Computed values

| crystal | space group | case | method | remark | result | lab value |
|---|---|---|---|---|---|---|
| SbFeO2F2 | C2/c | at 4 GPa | DFT-LDA | - | largest spin moment on one atom 3.839 μB | - |
| sodium metaniobate | Pm-3m, cubic | - | GGA-PBE | - | energy of formation -2.53 eV/atom | NaNbO3 (Pbcm): formation enthalpy = -1315.9 kJ/mol (298 K) |
| In₃PAs₂ | I-4m2, tetragonal | +3% biaxial strain in the (001) plane, other dimensions held | GGA-PBEsol | without LO-TO splitting | top optical phonon 274 cm-1 | - |
| CoNi2Cu2 | R-3m | -0.5% biaxial strain in the (10-10) plane | GGA-PBEsol | - | density of states within about 0.2 eV of the Fermi level 0.964 states/eV per atom; spin polarisation near the Fermi level -63.51 %; largest spin moment on one atom 1.630 μB; energy relative to the unstrained cell 0.644 meV/atom; mean in-plane stress, positive in tension -1.831 GPa | - |